Simulation summary

* Au segregated at the Σ9 (221)[1-10] symmetric tilt grain boundary in bcc Mo, areal solute density 1/0.89 nm⁻²: r2SCAN (remark: not checked against measurements) FS segregation energy with the solute in its most stable site on either fracture surface, substitutional site in bulk Mo as zero (negative = bound) -2.42 eV
* Cu in Fm-3m, No. 225, cobalt atoms randomly occupying copper lattice sites, c = 12.0/100 per lattice site, FM starting guess, static ions, averaged over current directions, 1/ρ = 1/ρ_↑ + 1/ρ_↓: r²SCAN + Kubo-Greenwood on PBEsol geometries (remark: over 15% unsure, as the sampled cells differ; spin mixing could raise it severalfold; functionals differ widely on it; from only two cells; this functional tends to overestimate metals' moments) ρ_0 1.7 μΩ cm, ratio of residual resistivity ρ_0 to defect content 0.14 μΩ cm per % of sites
* cubic GaP, Tc on Ga's site, charge -1, spin 1/2, about C3v symmetry, nucleus: P with 4 Ga at 2.35 to 2.37 Å, 6.02 Å from the atom with the most spin, mean of 3 alike: r²SCAN on HSE06 geometries (remark: the isotropic part lacks core polarization) isotropic ³¹P hyperfine coupling constant 90.6 MHz, anisotropic part of the ³¹P hyperfine tensor, (A∥ − a_iso)/2 5.67 MHz
* wurtzite AlN in P63mc, Ir on Al's site, net spin 1 μB at charge -3 and 0 μB at charge -4: DD-r²SCAN (remark: an unsure charge correction) (4-/3-) CTL above the VBM 6.16 eV, (4-/3-) CTL below the CBM 0.48 eV
* In-Zn-O in the amorphous phase (In:Zn at. ratio 1:1), O atom (bonded to 3 In and 1 Zn; 2.84 Å from the defect) at interstitial H (charge -1; as H on metal; nearest metals Zn at 1.6 Å, Zn at 1.6 Å, In at 2.9 Å, In at 2.9 Å and In at 3.2 Å): LAK on r²SCAN geometries (remark: such values missed their lab check; a learned potential made the glass; usually not the lowest form at this charge; includes a lasting rearrangement of the glass) ¹⁷O QCC (C_Q) -3.15 MHz
* beta-Si3N4, H_i-Ti_Si pair, spin-polarized, total moment 0 μB at charge state -1 and 1 μB at charge state -2: HSE06 + one-dimensional multiphonon theory (remark: other routes probably dominate; such values missed their lab check badly, and real capture can be far faster) electron capture cross section by direct multiphonon emission at room temperature for the defect in charge state -1 3.5e-23 cm², electron capture cross section by direct multiphonon emission at 150 K for the defect in charge state -1 4.8e-24 cm², electron capture cross section by direct multiphonon emission at 450 K for the defect in charge state -1 9.4e-23 cm², nonradiative electron capture coefficient at room temperature, direct multiphonon emission, for a center initially in charge state -1 4.8e-16 cm³/s, apparent activation energy for thermally activated electron capture, from σ_n(T) near 300 K, capture at charge -1 0.07 eV
* Al7BN8 in Cm, No. 8, point defect Mn_Al, atomically ordered alloy, substitution at the 4b Wyckoff site, 4 neighbouring N atoms, average site–N distance 1.90 Å: DD-RSH-CAM (remark: a charge may not be stable; the carriers may be the host's own; this method missed its lab check) lowest stable defect charge state -2 e
* surface obtained by adding 1.2 F atoms per nm² to bare Al(111), recoil ejection of AlF from the surface, outward momentum normal to the surface imparted to the entire AlF moiety, attached via 6 Al–Al bonds with its Al lying 1.69 Å beneath the topmost atom, 0.83 nm² simulation cell, 0 K: r2SCAN mean Al-Al anchoring bond length, pre-kick 2.87 Å, d_Al–F (intragroup, before kick) 1.69 Å, total Bader charge of the group before recoil 0.12 e, Bader effective charge of the struck aluminum atom before momentum transfer 1.01 e, mean Bader charge on the bonded Al neighbors before the kick -0.02 e
* bare InP(110) slab, etch step HCl(g) → Cl (on 1 In) + H (on 1 P) (HCl splitting its H-Cl bond, starting over In and P), lateral cell size: 1.47 nm²: r²SCAN+rVV10 change in the slab's outward dipole per simulation cell from the unreacted surface to the products before desorption -0.23 e Å
* loss of one F atom from adsorbed Al(CH3)2F to the Pt(111) surface, leaving Al(CH3)2* and F*: harmonic transition-state theory on rev-vdW-DF2 (remark: this method missed its lab check on barriers; the barrier may be far too high, as the path may not begin at the reactant's lowest pose; a reactant or product has no intact minimum) log10 of the reactive sticking coefficient at 300 °C -0.2
* Ga-Zn-O in the amorphous phase (Ga:Zn at. ratio 1:2), O atom (bonded to 1 Ga and 3 Zn; 2.99 Å from the defect) at interstitial H (charge -1; as a hydroxyl; nearest metals Zn at 2.2 Å, Zn at 2.4 Å, Zn at 2.4 Å, Zn at 2.5 Å and Zn at 2.6 Å): r2SCAN (remark: not checked against measurements; a learned potential made the glass; metals trap two of the electrons, and in HSE06 such forms are almost never as stable as charge +1; includes a lasting rearrangement of the glass; without the cell's charged background, about 0.2 eV higher per unit of positive charge; with the core hole its sign may differ) initial-state chemical shift of the O 1s binding energy from its mean in the defect-free film 0.34 eV, O 1s binding energy shift in the initial-state approximation, relative to the same atom without the defect 0.01 eV
* Ti(NMe2)4 adsorbed on hydroxylated β-Ga2O3(010), with 5.8 terminal OH and 5.8 bridging OH per nm², adsorbed as the whole molecule, 0.73 per square nanometre: RPBE-D3//r²SCAN+rVV10 (remark: not checked against measurements; partly dissociated, with a bond stretched by over 18%; at best metastable, as a reacted form is lower in r2SCAN+rVV10) adsorption energy E_ads (negative = exothermic) -1.09 eV
* Mo3Si in Pm-3n, No. 223, V_Si–B complex, B adjacent to 12 Mo: PBEsol on rescaled r²SCAN geometries (remark: not checked against measurements) vacancy trapping energy of interstitial boron neglecting zero-point energy (positive when trapping is favorable) 5.35 eV, energy released when the vacancy captures an interstitial B atom (positive if exothermic, with r²SCAN zero-point correction) 5.42 eV
* SiO2(101) (α-cristobalite, 4.9 single silanols/nm²), band of the Si-O stretch of OH bonded to Si (mixed with the motion of the slab's own bonds; bend of OH bonded to Si; the 2nd highest in wavenumber of 3 such; 2 modes per cell) at the reacting site after the step O-H* + Si(nPr)(OMe)3 → O-Si(OMe)3* + C3H8, slab model with a cell area of 1.6 nm²: PBEsol (remark: not checked against measurements; the product may have lower forms) IR band intensity per simulation cell (electric field along the surface normal) 120 km/mol
* Ga-Zn-O in the amorphous phase (Ga:Zn at. ratio 5:1), Zn atom (bonded to 4 O at 1.92 to 2.08 Å), defect-free quenched configuration #7: r²SCAN with semicore states (remark: such values missed their lab check; a learned potential made the glass) zinc-67 quadrupolar coupling C_Q -14.4 MHz
* NiSi2 in Fm-3m, No. 225, point defect Al_i: r2SCAN (remark: not checked against measurements; it pushes an atom of Si off its site) E_sol(Al) vs. bulk Al 3.67 eV
* aqueous [Mn(H2PO4)(H2O)5]²⁺, octahedral, quintet, ligand bound by 1 phosphoryl O, protonated at phosphoryl O ×2; ligand, in any protonation state: phosphate: ωB97M-V/SMD//B3LYP-D4 with no outer waters Mn charge in Knizia's intrinsic atomic orbital scheme 1.76 e, q_IAO(H2PO4 ligand) -0.50 e, mean IAO partial charge on the H₂O ligands 0.15 e, IAO charge on the most positive H 0.461 e, integrated spin density on Mn 3.85
* W(CH3)6 on the Si-terminated tetragonal WSi2(112) surface at an initial Cl coverage of 6.4 atoms/nm², periodic surface cell of 1.24 square nanometres: r²SCAN+rVV10//rev-vdW-DF2 (remark: the same calculation in rev-vdW-DF2 missed its lab check on clean surfaces; the surface itself rearranges; an adsorbed state may be short-lived; only a state on top of the layer, and a chemisorbed one may have been missed; the layer has a lower arrangement that the search missed; may include a further rebuilding of the surface) E_ads (negative if bound) -0.47 eV
* cassiterite (SnO2), Zn_Sn-Al_Sn pair, charge -2, spin 1/2, about Cs symmetry, nucleus: Sn with 6 O at 1.99 to 2.15 Å, 2.15 Å from the atom with the most spin: HSE06 spin density integrated over the atom's Voronoi cell -0.006 electrons, N_s↑ − N_s↓ in the atom's PAW sphere -0.004 electrons, N_p↑ − N_p↓ in the atom's PAW sphere -0.007 electrons, d-orbital spin population in the atom's PAW sphere -0.002 electrons, atomic f spin population ρ_f (PAW sphere) 0.001 electrons
* HfN in Fm-3m, No. 225, V_N–P complex: RPBE on rescaled r²SCAN geometries (remark: not checked against measurements; the small cell strains the interstitial, raising its energy) log10 of the vacancy concentration per host atom required to trap 50% of the P at 100 °C -72.5, log10 of the vacancy concentration per host atom required to trap 50% of the P at 400 °C -39.9, log10 of the vacancy concentration per host atom required to trap 50% of the P at 800 °C -24.8
* 4H-SiC(000-1), with one H on each top C atom, etch step (*Si)3CH + OH(g) → (*Si)3C• + H2O(g) (OH• taking H), 0.98 nm² cell: RPBE//r²SCAN+rVV10 (remark: not checked against measurements; on the hexagonally stacked one of this polytype's two terraces; the gas has taken charge in one state, which semilocal DFT tends to put too low) ΔE_ads before reaction (negative if bound) -0.48 eV
* Ru2Al3 in I4/mmm, Y on Al's site, the lowest of the inequivalent sites: optB86b-vdW on r²SCAN geometries (remark: not checked against measurements) Y impurity formation energy, referenced to bulk Y and bulk Al 1.23 eV
* interstitial O near the interface of amorphous La2O3 on amorphous SiO2, 4.4 Å into the amorphous La2O3 from interface 1, bonded to 2 La + 1 Si at charge +2, bonded to 2 La + 1 Si at charge -2: r2SCAN (remark: one site in one model; shallow levels aren't counted; includes a wider rearrangement of the stack; the defect moves or rebonds away from this site; its depth differs with its charge) lowest-formation-energy charge state with the Fermi level at the valence band edge of amorphous La2O3 2 e, equilibrium defect charge in the n-type limit, E_F = E_C of amorphous La2O3 -2 e
* splitting of surface-bound NiCl into adsorbed nickel and chlorine atoms on Al-terminated Ni2Al3(10-11): rev-vdW-DF2 TS Ni···Cl distance (bond cleavage) 3.02 Å, ν_imag of the transition state (magnitude, slab frozen) 78 1/cm, Bader charge on the adsorbate in the transition state (net) -2.50 e, zero-point energy contribution to the forward activation barrier -0.01 eV